Calculated properties

Calculations on a (0001)-oriented film of RhPd<sub>2</sub> (approx. thickness: 14 Å, orientation: {111} (parent cubic basis)) with PBE yield a work function φ of 5.1 eV.
Calculations on TiVO<sub>4</sub>(010) surface in Pc (13.7 Å thick layer) with PBEsol yield a surface energy of 0.7 J m-2.
Calculations on Ga<sub>3</sub>Al<sub>2</sub>As<sub>5</sub>(100) surface in Imm2 (4.1 Å thick layer) with PBE yield an electron affinity χ of 3.6 eV.
Calculations on L12 Au<sub>3</sub>Cu(111) surface (6.9 Å thick layer) with PBE+D3 (remark: doubtful: the k-mesh, or the interpolation on it, may be too coarse) yield a density of states within about 0.2 eV of the Fermi energy of 0.435 states/eV per atom.
With MACE-MPA-0+D3(BJ) (machine-learned potential), we obtain for TeSe in C2 (remark: doubtful: it relaxed to a cell whose proportions differ from the given one's by over 8%) a formation enthalpy of 0.0 eV atom⁻¹.
Calculations on TiSiGe(100) surface in C2/m (13.7 Å thick layer) with r2SCAN yield a density of states within about 0.2 eV of the Fermi energy of 0.315 states/eV per atom.
With r2SCAN, we obtain for a zinc dopant on an aluminum site (Zn<sub>Al</sub>) (site 2 of 3) in Ga<sub>3</sub>Al<sub>3</sub>N<sub>5</sub>P in P3m1 (substitution level 1/9) a ΔE<sub>sub</sub> of 2.3 eV.
Calculations on NiAs-type ZrTe in P63/mmc with PBEsol yield a length of lattice vector a of 3.698 Å and a unit-cell parameter c of 7.857 Å. In experiments on it, a = 3.953, c = 6.647 Å (NiAs type, 298 K).
Calculations on neutral oxygen in an interstitial position (O<sub>i</sub>) in SiC in P3m1 (40 atoms/cell) with r2SCAN yield a greatest distance moved by any host atom of 0.461 Å.
Calculations on Bi2Sb2Se3Te3 in Cm with PBE yield a volume per atom of 33 Å3/atom.
With PBE, we obtain for NiAl<sub>5</sub>(100) surface in C2/m (13.3 Å thick layer) a surface energy of 0.8 J m-2.
With PBEsol, we obtain for GdNiSi in P4/nmm a length of lattice vector a of 4.022 Å, a unit-cell parameter c of 6.478 Å, a mass per unit volume of 7.733 g cm⁻³, a mean nearest-neighbor separation of 2.533 Å and a smallest interatomic separation of 2.349 Å.